Calculated properties

amorphous Al2O3 with 7.2 OH per nm², reaction O-H* + WCl5 → O-WCl4* + HCl at a full inhibitor layer of (dimethylamino)trimethylsilane (bound by SiMe3(NMe2) + H* → SiC3H9* + C2H7N; 2.7 per nm²), less one molecule per cell,, 1.11 nm² cell
functional: r²SCAN+rVV10
remark: not checked against measurements; an unconfirmed saddle; one patch of a glass that a learned potential made; the slab has a lower form
ΔE_TS (vs. separated reactants): -1.27 eV
energy barrier with respect to the adsorbed state: 0.33 eV
E_TS(inhibited) − E_TS(uninhibited), each at its best site: 0.14 eV

amorphous Si3N4, reaction Si-N + H2 → Si-H + H-N of one molecule with one Si-N bond, at one 1.74 Å bond picked as typical, with the attacked Si bonded to 4 N, and the leaving N to 3 Si at angles of 109° and 130° to the bond
functional: PBE0-D3(BJ) on r²SCAN+rVV10 geometries
remark: barely checked against measurements; a learned potential made the glass; probably about 0.2 eV too low, to judge by coupled cluster on molecules; the attacked bond doesn't fully break
reaction barrier measured from the free molecule and the empty glass: 2.03 eV
reaction barrier measured from the molecule's most stable state beside the bond: 1.50 eV